First-principles data

crystal	symmetry	system	functional	remark	result	lab value
CHf₂N₂Zr	Imm2	(010) surface, 9.2 Å film	WC	-	workfunction 2.41 eV	-
CuSTeZn	R3m	(112̄0) surface, 3.8 Å film	r²SCAN	doubtful: the cell's symmetry or starting geometry may have kept it from a lower structure	calculated energy gap 0.00 eV	-
As₂CaZn₂	P3̄m1	(101̄1) surface, 6.4 Å film	PBE	-	γ_surf 0.68 J m⁻²	-
galena (PbS)	Fm3̄m	neutral O at an interstitial site, 32-atom cell, S-rich	MACE-MPA-0 (machine-learned potential)	-	formation enthalpy -0.72 eV	-
ordered PdSe₀.₇₅S₁.₂₅	R3	-	r²SCAN	-	DOS near EF (about ±0.4 eV) 0.564 states/eV per atom	-
cinnabar (HgS)	P3₂21	Se incorporated on the S sublattice, 1 in 12	HSE06@PBE	-	calculated largest spacing between adjacent energy levels near the Fermi level 1.848 eV; calculated energy of the lowest unoccupied state relative to the highest occupied state 1.848 eV	undoped HgS (red, P3121): band gap 2.07 eV
Bi₂Sb₂Se₃Te₃	Pm	-	PBE+D3(BJ)	-	calculated energy gap 0.28 eV	-
S₆Sn₂Zr	C2/m	2D slab, 2 layers	r²SCAN+D3(BJ)	-	VBM depth below vacuum 6.94 eV	-
Cr₂O₃	R3̄c	Cl incorporated on the O sublattice, 1 in 24	r²SCAN	doubtful	cell spin magnetic moment 0.136 Bohr magnetons; maximum local spin moment 2.351 Bohr magnetons	-
Mg2Zn2Te3Se	R3m	-	PBEsol	-	average electron effective mass 0.11 mₑ	-
tetragonal perovskite HfO₃Sr	-	(100) surface, 11.4 Å film	vdW-DF-C09	-	VBM depth below vacuum 5.92 eV	-
O₈PVY₂	I4̄m2	-	LDA+U	-	calculated energy gap 3.38 eV	-
HfSi₆Ta₂	C222	neutral Hf vacancy, 36-atom cell, from the pure elements	r²SCAN	-	formation enthalpy 4.09 eV	-
Cu₄KS₃	P4/mmm	P incorporated on the S sublattice (8-fold site), 1 in 12	vdW-DF-cx	doubtful: it includes the strain energy of another functional's geometry	substitution energy 0.35 eV	-
Al₅GaN₆	P31m	C incorporated on the N sublattice (site 2 of 3), 16.7% C	LDA	-	cell spin magnetic moment 0.989 Bohr magnetons; maximum local spin moment 0.171 Bohr magnetons	-
S₃Sb₂	R3̄m	2D slab, 3 layers	PBE+D3(BJ)	-	mean nearest-neighbor separation 2.705 Å; geometric thickness (center to center of the outermost atoms) 24.66 Å; average interlayer spacing 9.087 Å	-
face-centered cubic Ac	-	(110) surface, 7.8 Å film	r²SCAN	-	γ_surf 0.71 J m⁻²	-
In4BAs2Sb3	Cm	Pb substituting for In (next to 4 Sb), 1 in 12	PBE	-	DOS near EF (about ±0.4 eV) 0.163 states/eV per atom	-
Al₃B₅N₈	Cm	Zn incorporated on the Al sublattice (site 1 of 3), 1 in 6	r²SCAN	doubtful	substitution energy 4.39 eV	-
ordered In₀.₄Al₀.₆As	C2	neutral As vacancy (site 3 of 3), 40-atom cell	PBEsol+D3(BJ)	doubtful	cell spin magnetic moment 0.926 Bohr magnetons; maximum local spin moment 0.060 Bohr magnetons	-
Si	-	(111) surface, 15.7 Å film, hydrogen-capped	PBE	-	electron affinity χ 3.87 eV	-
As	Cmce	sheet, 3 layers	r²SCAN+D3(BJ)	-	energy of cleavage 0.49 J m⁻²	-
BiCdClS₂	Pnma	(001) surface, 18.8 Å film	HSE06@PBE	-	calculated minimum vertical band gap 1.862 eV	-
ordered Ta₀.₅Nb₀.₅P	Imm2	(010) surface, 10.0 Å film	HSE06	-	workfunction 4.90 eV	-
CuRuTiW	P4mm	-	AM05	doubtful: it includes the strain energy of another functional's geometry	formation enthalpy 0.06 eV per atom	-
Hg₂MgS₂Se	P3m1	(112̄0) surface, 4.2 Å film	PBE	-	VBM depth below vacuum 5.94 eV	-
Hf₂O₈TiZr	Pmm2	neutral Cu at an interstitial site, 24-atom cell, from the pure elements	PBE	-	formation enthalpy 3.05 eV	-
GaAl5As6	P3m1	Cd substituting for Ga, 1 in 4	PBEsol	doubtful: the moment doesn't fit the electron count, so bands are partly filled on this k-mesh	cell spin magnetic moment 0.556 Bohr magnetons; maximum local spin moment 0.054 Bohr magnetons	-
Mo2S2SeTe	P3m1	Sb substituting for Se, 1 in 4	PBE+D2	doubtful: it includes the strain energy of another functional's geometry	substitution energy 1.58 eV	-
ordered Ga₀.₅Al₀.₅	R3̄m	-	PBE	doubtful: it includes the strain energy of another functional's geometry	formation enthalpy 0.04 eV per atom	-
Al₂BiGa₅O₁₂	R3	-	PBEsol	-	formation enthalpy -2.05 eV per atom	-
PdZn	R3̄m	(112̄0) surface, 4.2 Å film	PBE	-	workfunction 4.38 eV	-